Q: What does MEAM (force field) give for the PdNi5(001) surface (P2/m, No. 10) (film 6.1 angstroms in thickness)?
A: The surface energy is 1.64 J/m2.

Task: estimate the SevenNet-0+D3(BJ) (machine-learned potential) result for the Nb2O5(010) surface (Pmmn, No. 59) (film 12.9 angstroms in thickness).
Answer: surface energy 0.83 J/m2